Computed values

When Sb2Te3 (P-3m1) (temperature: 600, carriers: holes, doping: 19) is calculated with r2SCAN, the speed of longitudinal sound is 2.5 km/s.
When KSbTe2 (#166) (temperature: 600, carriers: holes, doping: 19) is calculated with derived from strained cells' stresses (r²SCAN+rVV10), the speed of longitudinal sound is 3.3 km/s.
When TlErTe2 (R-3m) (temperature: 600, carriers: holes, doping: 19) is calculated with derived from strained cells' stresses (PBEsol), the speed of longitudinal sound is 2.9 km/s.
We ran derived from strained cells' stresses (r²SCAN) on LiSrBi (#194) (temperature: 600, bands: hse06, carriers: electrons, doping: 19) and found that its speed of longitudinal sound is 3.5 km/s.
We ran derived from strained cells' stresses (r²SCAN+rVV10) on TlInSe2 (#166) (temperature: 600, carriers: electrons, doping: 19) and found that its speed of longitudinal sound is 3.3 km/s.